Computed values

Within CCSD(T)//ωB97X-D3(BJ), the gas-phase dissociation SnMe3(SiH3) → SnMe2(SiH3) + CH3 (remark: not checked against measurements) is found to have a bond dissociation energy D_0 of 2.92 eV.
the gas-phase dissociation ZnMe(CH2tBu) → ZnMe + CH2tBu was studied in B2GP-PLYP-D3(BJ)//ωB97X-D3(BJ) (remark: not checked against measurements), where its bond dissociation energy D_0 equals 2.97 eV.
Within PBE0-D3(BJ)//ωB97X-D3(BJ), Cl atom loss from gaseous BCl(PH3) to form B(PH3) (remark: not checked against measurements; a ground state's spin is unsure; the neutral has a lower form) is found to have a bond dissociation energy D_0 of 4.65 eV.
Within r²SCAN-D4//ωB97X-D3(BJ), the gas-phase dissociation IrCp(CO) → Ir(CO) + Cp (remark: not checked against measurements; a ground state's spin is unsure) is found to have a bond dissociation energy D_0 of 3.22 eV.
Within r²SCAN-D4//ωB97X-D3(BJ), the gas-phase dissociation GaMe3(NMe3) → GaMe3 + NMe3 (remark: not checked against measurements) is found to have a bond dissociation energy D_0 of 0.88 eV.
the gas-phase dissociation BeMe → Be + CH3 was studied in PBE0-D3(BJ)//ωB97X-D3(BJ) (remark: not checked against measurements), where its bond dissociation energy D_0 equals 2.38 eV.
the gas-phase dissociation GaMe2(SiCl3) → GaMe(SiCl3) + CH3 was studied in r²SCAN-D4//ωB97X-D3(BJ) (remark: not checked against measurements), where its bond dissociation energy D_0 equals 2.92 eV.
Within r²SCAN-D4//ωB97X-D3(BJ), the gas-phase dissociation MeSH → CH3 + SH (parent molecule: methanethiol) (remark: not checked against measurements) is found to have a bond dissociation energy D_0 of 2.92 eV.
the gas-phase dissociation Rh(allyl)(CO) → Rh(allyl) + CO was studied in CCSD(T)//ωB97X-D3(BJ) (remark: not checked against measurements), where its bond dissociation energy D_0 equals 1.93 eV.
the gas-phase dissociation Mo(NtBu)2H2 → Mo(NtBu)H2 + NtBu was studied in ωB97M-V//ωB97X-D3(BJ) (remark: not checked against measurements; the double hybrid and the other functionals disagree), where its bond dissociation energy D_0 equals 4.88 eV.
the gas-phase dissociation ZrF(NMe2)2 → ZrF(NMe2) + NMe2 was studied in B2GP-PLYP-D3(BJ)//ωB97X-D3(BJ) (remark: not checked against measurements; a ground state's spin is unsure), where its bond dissociation energy D_0 equals 4.17 eV.
Within PBE0-D3(BJ)//ωB97X-D3(BJ), the gas-phase dissociation ZnEt(NH2) → Zn(NH2) + C2H5 (remark: not checked against measurements) is found to have a bond dissociation energy D_0 of 2.84 eV.
I atom loss from gaseous RhI(CO)3 to form Rh(CO)3 was studied in PBE0-D3(BJ)//ωB97X-D3(BJ) (remark: not checked against measurements), where its bond dissociation energy D_0 equals 2.73 eV.
the gas-phase dissociation TaCl3Br2 → TaCl3Br + Br was studied in ωB97M-V//ωB97X-D3(BJ) (remark: not checked against measurements), where its bond dissociation energy D_0 equals 2.72 eV.
Within ωB97M-V//ωB97X-D3(BJ), the gas-phase dissociation GeH3(NEtMe) → GeH2(NEtMe) + H (remark: not checked against measurements) is found to have a bond dissociation energy D_0 of 3.33 eV.
the gas-phase dissociation Rh(hfac)(CO)2 → Rh(CO)2 + hfac (hfac: hexafluoroacetylacetonato) was studied in ωB97M-V//ωB97X-D3(BJ) (remark: not checked against measurements), where its bond dissociation energy D_0 equals 4.39 eV.
Within PBE0-D3(BJ)//ωB97X-D3(BJ), the gas-phase dissociation Al(MeCp)Me2 → Al(MeCp)Me + CH3 (remark: not checked against measurements) is found to have a bond dissociation energy D_0 of 3.16 eV.
Within PBE0-D3(BJ)//ωB97X-D3(BJ), O atom loss from gaseous TeOBr2 to form TeBr2 (remark: not checked against measurements) is found to have a bond dissociation energy D_0 of 3.49 eV.
Within PBE0-D3(BJ)//ωB97X-D3(BJ), the gas-phase dissociation PCl2(OiPr) → PCl(OiPr) + Cl (remark: not checked against measurements) is found to have a bond dissociation energy D_0 of 3.54 eV.
the gas-phase dissociation SiEtCl → SiCl + C2H5 was studied in r²SCAN-D4//ωB97X-D3(BJ) (remark: not checked against measurements), where its bond dissociation energy D_0 equals 2.68 eV.
the gas-phase dissociation ReO(NMe2) → ReO + NMe2 was studied in PBE0-D3(BJ)//ωB97X-D3(BJ) (remark: not checked against measurements; a ground state's spin is unsure; lacks the spin-orbit correction), where its bond dissociation energy D_0 equals 3.95 eV.
Within r²SCAN-D4//ωB97X-D3(BJ), the gas-phase dissociation TiH3 → TiH2 + H (remark: not checked against measurements) is found to have a bond dissociation energy D_0 of 2.53 eV.
O atom loss from gaseous VOCl to form VCl was studied in B2GP-PLYP-D3(BJ)//ωB97X-D3(BJ) (remark: not checked against measurements), where its bond dissociation energy D_0 equals 6.69 eV.
Within CCSD(T)//ωB97X-D3(BJ), the gas-phase dissociation MoOCl → MoO + Cl (remark: not checked against measurements; some of this molecule's thresholds have a large triples correction) is found to have a bond dissociation energy D_0 of 4.75 eV.